DFT results

Within PBEsol, In2CF2 (P-3m1) is found to have a ρ of 7.093 g/cc, an average nearest-neighbor distance ⟨d$_{NN}$⟩ of 2.349 angstrom, a cell parameter a of 3.561 angstrom, a unit-cell edge length c of 5.963 angstrom and a mean distance d$_{avg}$ of the 7 nearest atoms from the In site of 2.374 angstrom.